Calculated properties

At the MACE-MPA-0 (machine-learned potential) level, alpha-GeTe (R3m) (+1.6% biaxial strain in the (0001) plane) shows an energy relative to the unstrained cell of 3.106 meV/atom and a mean in-plane stress, positive in tension of 1.089 GPa.